Computed values

Task: estimate the GGA-PBE result for HfMgLa₂O₆ in P2₁/c, monoclinic.
Answer: ρ_calc 7.12 g cm⁻³, E_compound − E_competing phases 14 meV/atom and cohesive energy 6.83 eV atom⁻¹

Q: What does r²SCAN give for BaCsF₃ in R3c, rhombohedral?
A: The ρ_calc is 4.37 g cm⁻³, the E_compound − E_competing phases is 60 meV/atom and the cohesive energy is 4.66 eV atom⁻¹.